Computed values

compound; space group; functional; result
Ca1 O8 V4; Cm; r2SCAN+U; 46 component of the elastic stiffness tensor in Voigt notation 0.4 GPa
V3 W5; P4/mmm; r2SCAN; "11 component of the elastic stiffness tensor in Voigt notation 454 GPa; 12 component of the elastic stiffness tensor in Voigt notation 181 GPa; 13 component of the elastic stiffness tensor in Voigt notation 183 GPa; 33 component of the elastic stiffness tensor in Voigt notation 462 GPa; 44 component of the elastic stiffness tensor in Voigt notation 78.9 GPa; 66 component of the elastic stiffness tensor in Voigt notation 81.8 GPa"
Ag2 Al4 La3; C2/m; r2SCAN; "44 component of the elastic stiffness tensor in Voigt notation 43.6 GPa; 55 component of the elastic stiffness tensor in Voigt notation 29.3 GPa; 66 component of the elastic stiffness tensor in Voigt notation 44.7 GPa; 15 component of the elastic stiffness tensor in Voigt notation -11.0 GPa; 25 component of the elastic stiffness tensor in Voigt notation 0.8 GPa; 35 component of the elastic stiffness tensor in Voigt notation -14.2 GPa"
Ni2 Sn4 Y3; C2/m; r2SCAN; "11 component of the elastic stiffness tensor in Voigt notation 119 GPa; 12 component of the elastic stiffness tensor in Voigt notation 76.7 GPa; 13 component of the elastic stiffness tensor in Voigt notation 36.7 GPa; 22 component of the elastic stiffness tensor in Voigt notation 148 GPa; 23 component of the elastic stiffness tensor in Voigt notation 46.2 GPa; 33 component of the elastic stiffness tensor in Voigt notation 169 GPa"